Sb at the Se position (next to 3 Cu and 1 Si) in Cu2SiSe3 in #44 (sublattice concentration 1/15) was studied in HSE06, where its electronic density of states near the Fermi level (within about 0.4 eV) equals 0.105 states/eV per atom.